We ran binary-encounter-Bethe (BEB) theory on G0W0 levels//ωB97X-D3(BJ) on gaseous ZnMe(GeH3) (name: (germyl)(methyl)zinc) (remark: not checked against measurements) and found that its electron-impact total ionization cross section (TICS) at 10 eV is 0.163 Å², its electron-impact total ionization cross section (TICS) at 12 eV is 0.668 Å², its electron-impact total ionization cross section (TICS) at 15 eV is 2.38 Å², its electron-impact total ionization cross section (TICS) at 20 eV is 5.11 Å², its electron-impact total ionization cross section (TICS) at 30 eV is 8.66 Å² and its electron-impact total ionization cross section (TICS) at 50 eV is 11.1 Å².
When gaseous CoCl(CO)2 (name: dicarbonylchlorocobalt) is calculated with binary-encounter-Bethe (BEB) theory on G0W0 levels//ωB97X-D3(BJ) (remark: not checked against measurements), the electron-impact total ionization cross section (TICS) at 10 eV is 0.0925 Å², the electron-impact total ionization cross section (TICS) at 12 eV is 0.684 Å², the electron-impact total ionization cross section (TICS) at 15 eV is 1.86 Å², the electron-impact total ionization cross section (TICS) at 20 eV is 3.91 Å², the electron-impact total ionization cross section (TICS) at 30 eV is 7.63 Å² and the electron-impact total ionization cross section (TICS) at 50 eV is 11.2 Å².
We ran binary-encounter-Bethe (BEB) theory on G0W0 levels//ωB97X-D3(BJ) on gaseous benzotriazole (remark: not checked against measurements) and found that its electron-impact total ionization cross section (TICS) at 10 eV is 0.244 Å², its electron-impact total ionization cross section (TICS) at 12 eV is 1.04 Å², its electron-impact total ionization cross section (TICS) at 15 eV is 2.92 Å², its electron-impact total ionization cross section (TICS) at 20 eV is 6.58 Å², its electron-impact total ionization cross section (TICS) at 30 eV is 12.3 Å² and its electron-impact total ionization cross section (TICS) at 50 eV is 17.3 Å².
We ran binary-encounter-Bethe (BEB) theory on G0W0 levels//ωB97X-D3(BJ) on gaseous CH2FCH2 (name: 2-fluoroethyl radical) (remark: not checked against measurements) and found that its electron-impact total ionization cross section (TICS) at 10 eV is 0.0500 Å², its electron-impact total ionization cross section (TICS) at 12 eV is 0.205 Å², its electron-impact total ionization cross section (TICS) at 15 eV is 0.557 Å², its electron-impact total ionization cross section (TICS) at 20 eV is 1.68 Å², its electron-impact total ionization cross section (TICS) at 30 eV is 3.76 Å² and its electron-impact total ionization cross section (TICS) at 50 eV is 5.74 Å².
We ran binary-encounter-Bethe (BEB) theory on G0W0 levels//ωB97X-D3(BJ) on gaseous AgO (name: silver monoxide) (remark: not checked against measurements) and found that its electron-impact total ionization cross section (TICS) at 10 eV is 0.0880 Å², its electron-impact total ionization cross section (TICS) at 12 eV is 0.481 Å², its electron-impact total ionization cross section (TICS) at 15 eV is 1.38 Å², its electron-impact total ionization cross section (TICS) at 20 eV is 3.02 Å², its electron-impact total ionization cross section (TICS) at 30 eV is 5.17 Å² and its electron-impact total ionization cross section (TICS) at 50 eV is 7.06 Å².
When gaseous ZrCpBr3 (name: tribromo(cyclopentadienyl)zirconium) is calculated with binary-encounter-Bethe (BEB) theory on G0W0 levels//ωB97X-D3(BJ) (remark: not checked against measurements), the electron-impact total ionization cross section (TICS) at 10 eV is 0.113 Å², the electron-impact total ionization cross section (TICS) at 12 eV is 1.82 Å², the electron-impact total ionization cross section (TICS) at 15 eV is 6.31 Å², the electron-impact total ionization cross section (TICS) at 20 eV is 13.2 Å², the electron-impact total ionization cross section (TICS) at 30 eV is 21.9 Å² and the electron-impact total ionization cross section (TICS) at 50 eV is 28.1 Å².
We ran binary-encounter-Bethe (BEB) theory on G0W0 levels//ωB97X-D3(BJ) on gaseous TiMe4 (name: tetramethyltitanium) (remark: not checked against measurements) and found that its electron-impact total ionization cross section (TICS) at 10 eV is 0.116 Å², its electron-impact total ionization cross section (TICS) at 12 eV is 1.02 Å², its electron-impact total ionization cross section (TICS) at 15 eV is 3.04 Å², its electron-impact total ionization cross section (TICS) at 20 eV is 7.30 Å², its electron-impact total ionization cross section (TICS) at 30 eV is 13.0 Å² and its electron-impact total ionization cross section (TICS) at 50 eV is 17.2 Å².
When gaseous La(SiH3)3 (name: tris(silyl)lanthanum) is calculated with binary-encounter-Bethe (BEB) theory on G0W0 levels//ωB97X-D3(BJ) (remark: not checked against measurements), the electron-impact total ionization cross section (TICS) at 10 eV is 1.32 Å², the electron-impact total ionization cross section (TICS) at 12 eV is 3.17 Å², the electron-impact total ionization cross section (TICS) at 15 eV is 7.32 Å², the electron-impact total ionization cross section (TICS) at 20 eV is 12.9 Å², the electron-impact total ionization cross section (TICS) at 30 eV is 19.1 Å² and the electron-impact total ionization cross section (TICS) at 50 eV is 22.3 Å².
We ran binary-encounter-Bethe (BEB) theory on G0W0 levels//ωB97X-D3(BJ) on gaseous WO2 (name: tungsten dioxide) (remark: not checked against measurements; spin-contaminated) and found that its electron-impact total ionization cross section (TICS) at 10 eV is 0.217 Å², its electron-impact total ionization cross section (TICS) at 12 eV is 0.610 Å², its electron-impact total ionization cross section (TICS) at 15 eV is 1.52 Å², its electron-impact total ionization cross section (TICS) at 20 eV is 3.38 Å², its electron-impact total ionization cross section (TICS) at 30 eV is 5.70 Å² and its electron-impact total ionization cross section (TICS) at 50 eV is 7.63 Å².
We ran binary-encounter-Bethe (BEB) theory on G0W0 levels//ωB97X-D3(BJ) on gaseous CuCl(N2) (name: chloro(dinitrogen)copper) (remark: not checked against measurements) and found that its electron-impact total ionization cross section (TICS) at 10 eV is 0.00948 Å², its electron-impact total ionization cross section (TICS) at 12 eV is 0.478 Å², its electron-impact total ionization cross section (TICS) at 15 eV is 1.47 Å², its electron-impact total ionization cross section (TICS) at 20 eV is 2.97 Å², its electron-impact total ionization cross section (TICS) at 30 eV is 5.61 Å² and its electron-impact total ionization cross section (TICS) at 50 eV is 8.26 Å².
When gaseous BI2 (name: boron diiodide) is calculated with binary-encounter-Bethe (BEB) theory on G0W0 levels//ωB97X-D3(BJ) (remark: not checked against measurements), the electron-impact total ionization cross section (TICS) at 10 eV is 0.265 Å², the electron-impact total ionization cross section (TICS) at 12 eV is 1.46 Å², the electron-impact total ionization cross section (TICS) at 15 eV is 3.97 Å², the electron-impact total ionization cross section (TICS) at 20 eV is 7.33 Å², the electron-impact total ionization cross section (TICS) at 30 eV is 11.1 Å² and the electron-impact total ionization cross section (TICS) at 50 eV is 13.0 Å².
When gaseous IrO2I (name: iododioxoiridium) is calculated with binary-encounter-Bethe (BEB) theory on G0W0 levels//ωB97X-D3(BJ) (remark: not checked against measurements), the electron-impact total ionization cross section (TICS) at 10 eV is 0.0430 Å², the electron-impact total ionization cross section (TICS) at 12 eV is 0.647 Å², the electron-impact total ionization cross section (TICS) at 15 eV is 2.30 Å², the electron-impact total ionization cross section (TICS) at 20 eV is 5.23 Å², the electron-impact total ionization cross section (TICS) at 30 eV is 9.20 Å² and the electron-impact total ionization cross section (TICS) at 50 eV is 12.4 Å².
We ran binary-encounter-Bethe (BEB) theory on G0W0 levels//ωB97X-D3(BJ) on gaseous Ga(iPr)3 (name: triisopropylgallium) (remark: not checked against measurements) and found that its electron-impact total ionization cross section (TICS) at 10 eV is 0.475 Å², its electron-impact total ionization cross section (TICS) at 12 eV is 1.19 Å², its electron-impact total ionization cross section (TICS) at 15 eV is 4.43 Å², its electron-impact total ionization cross section (TICS) at 20 eV is 11.5 Å², its electron-impact total ionization cross section (TICS) at 30 eV is 21.5 Å² and its electron-impact total ionization cross section (TICS) at 50 eV is 29.2 Å².
When gaseous MoO2(acac)2 (name: bis(acetylacetonato)dioxomolybdenum) is calculated with binary-encounter-Bethe (BEB) theory on G0W0 levels//ωB97X-D3(BJ) (remark: not checked against measurements), the electron-impact total ionization cross section (TICS) at 10 eV is 0.266 Å², the electron-impact total ionization cross section (TICS) at 12 eV is 1.39 Å², the electron-impact total ionization cross section (TICS) at 15 eV is 4.52 Å², the electron-impact total ionization cross section (TICS) at 20 eV is 12.5 Å², the electron-impact total ionization cross section (TICS) at 30 eV is 24.7 Å² and the electron-impact total ionization cross section (TICS) at 50 eV is 35.7 Å².
When gaseous CoCl(CO)3 (name: tricarbonylchlorocobalt) is calculated with binary-encounter-Bethe (BEB) theory on G0W0 levels//ωB97X-D3(BJ) (remark: not checked against measurements; a ground state's spin is unsure), the electron-impact total ionization cross section (TICS) at 10 eV is 0.108 Å², the electron-impact total ionization cross section (TICS) at 12 eV is 0.755 Å², the electron-impact total ionization cross section (TICS) at 15 eV is 1.89 Å², the electron-impact total ionization cross section (TICS) at 20 eV is 4.18 Å², the electron-impact total ionization cross section (TICS) at 30 eV is 8.74 Å² and the electron-impact total ionization cross section (TICS) at 50 eV is 13.3 Å².
When gaseous SiCl3(OPh) (name: trichloro(phenoxy)silane) is calculated with binary-encounter-Bethe (BEB) theory on G0W0 levels//ωB97X-D3(BJ) (remark: not checked against measurements), the electron-impact total ionization cross section (TICS) at 10 eV is 0.180 Å², the electron-impact total ionization cross section (TICS) at 12 eV is 0.828 Å², the electron-impact total ionization cross section (TICS) at 15 eV is 3.55 Å², the electron-impact total ionization cross section (TICS) at 20 eV is 9.61 Å², the electron-impact total ionization cross section (TICS) at 30 eV is 18.4 Å² and the electron-impact total ionization cross section (TICS) at 50 eV is 25.7 Å².
When gaseous SiBr2 (name: dibromosilylene) is calculated with binary-encounter-Bethe (BEB) theory on G0W0 levels//ωB97X-D3(BJ) (remark: not checked against measurements), the electron-impact total ionization cross section (TICS) at 10 eV is 0.0545 Å², the electron-impact total ionization cross section (TICS) at 12 eV is 0.786 Å², the electron-impact total ionization cross section (TICS) at 15 eV is 3.02 Å², the electron-impact total ionization cross section (TICS) at 20 eV is 6.24 Å², the electron-impact total ionization cross section (TICS) at 30 eV is 9.94 Å² and the electron-impact total ionization cross section (TICS) at 50 eV is 12.1 Å².